{"formula": "vapour-phase ligand metathesis Pt(CH₃)₂(1,5-C8H12) + Al(CH₃)₂Cl → Pt(CH₃)Cl(1,5-C8H12) + Al(CH₃)₃", "case": "cod: 1,5-cyclooctadiene", "xc": "r2SCAN-D4//ωB97X-D3(BJ)", "remark": "not checked against measurements; the saddle lies below the separated products; part of the path wasn't followed, so the barrier may be higher", "activation enthalpy ΔH‡ at 298 K relative to separated reactants (singlet pathway) [kJ mol⁻¹]": 1.7}
{"formula": "MoN", "sg": "Pnma, orthorhombic", "case": "vacancy-mediated migration of iron, on Mo's site, paired with a vacancy of Mo, axes b < c < a", "xc": "optB86b-vdW on r2SCAN geometries", "remark": "not checked against measurements; the perfect host can distort, which makes this less sure; activation energies built on it missed their lab check", "E_m along [010] [eV]": 2.29, "in-plane (100) migration barrier, upper bound [eV]": 2.74, "upper bound on the migration barrier for three-dimensional diffusion [eV]": 3.11, "peak energy of the highest impurity–vacancy exchange step, measured from the most strongly bound impurity–vacancy pair [eV]": 1.20}
{"formula": "monoclinic HfO₂", "sg": "P2₁/c, monoclinic", "case": "N_O–V_O pair, on the O site with 3 Hf neighbours at a mean 2.08 Å and the O site with 3 Hf neighbours at a mean 2.08 Å, net spin 0 μB at charge +3 and 1 μB at charge +2, in a metastable form at charge +2", "xc": "r2SCAN meta-GGA", "remark": "one charge is never the lowest (negative U); the host also self-traps holes; such barriers missed their lab check, and real ones can be far lower", "E_b,p (classical, CC diagram, q = +2 before capture) [eV]": 0.78, "E_b (Marcus), hole capture, q = +2 [eV]": 0.73}
{"formula": "otherwise clean Si(001)-2×1 with a top layer of Ge", "case": "reaction BCl* → B* + Cl* (decomposition of an adsorbed fragment; the group's Cl moves to a surface Ge atom that is two bonds from its site) bridging the two atoms of one dimer (Ge and Ge), 2.36 nm² cell", "xc": "rev-vdW-DF2//r2SCAN+rVV10", "remark": "not checked against measurements; the reference surface isn't in its lowest form", "reaction energy (to the product, at the best site found) [eV]": 0.10}